DFT results

We ran SevenNet-0 (machine-learned potential) on SrCoSb (space group P63/mmc) and found that its lowest optical phonon frequency at Γ (imaginary shown as negative) is 53.24 cm⁻¹.

We ran MACE-MPA-0 (machine-learned potential) on VFeRhPt (space group Pmmm) and found that its lowest optical phonon frequency at Γ (imaginary shown as negative) is 114.5 cm⁻¹.

When Rb2TiWN4 (space group I-4) is calculated with PBEsol0+SOC, the lowest optical phonon frequency at Γ (imaginary shown as negative) is 52.18 cm⁻¹.

We ran DFT-PBEsol on InB4PSb4 (space group I-4) and found that its lowest optical phonon frequency at Γ (imaginary shown as negative) is 86.35 cm⁻¹.